Crystal	Space group	Case	Functional	Calculated energy band gap [eV]	experiment
LuNbO4	Cmmm, orthorhombic	-	GGA-PBE	2.26	-
Li2SnN2	P-3m1	+1.5% uniaxial strain along [0001], other dimensions held	GW (G0W0 from LDA)	2.99	-
HfMoTe4	P-6m2, hexagonal	-	LDA	0.00	-
Al3AsGa3P5	P3m1, trigonal	same cell size and shape as In3Al3P5As	HSE	1.64	-
ordered Hf0.6Ti0.4N	R-3m, rhombohedral	(0001) biaxial strain, ε∥ = -2.4%, ε⊥ = 0	GGA-PBE	0.00	-
polar orthorhombic HfO2	Pca21, orthorhombic	-	HSE06@PBE	6.32	HfO2 (phase not stated): band gap 6.0 eV (gate dielectric)
AsFe6Sn	P-6m2, hexagonal	(0001)-plane biaxial strain: -3%	revPBE	0.00	-
antiperovskite Ca3SnO	Pm-3m	-	HSE	0.45	-